crystal  symmetry  case  theory  result
Mo7N8W  C2/m, no. 12  -  PET-OMat-S (machine-learned potential)  Voigt–Reuss–Hill shear modulus 201.7 GPa; Young's modulus E in the Hill approximation 509.3 GPa; largest normal-mode wavenumber at the simulation cell's Brillouin-zone center 598.4 cm-1; energy relative to the composition-weighted average of MoN and WN in their P63/mmc forms 8.466 meV/atom; polycrystalline Poisson's ratio ν (Hill average) 0.263; longitudinal acoustic velocity (polycrystalline average) 7.941 km/s
Te4TiZr  P2/m, no. 10  -  DFT-LDA  density of states N(E) averaged over approximately EF ± 0.4 eV 0.478 states/eV per atom
CdMg3S3Se2Zn  Cm, no. 8  -  DFT (PBEsol)  energy relative to the composition-weighted average of Cd4ZnS3Se2 and Mg4ZnS3Se2 in their Cm forms 4.519 meV/atom
Pt5Rh  -  thin film exposing the (100) face, approximately 10 Å thick, with Ni on the outermost Pt sites  HSE06 hybrid DFT  magnetization M 0.80 μ_B/atom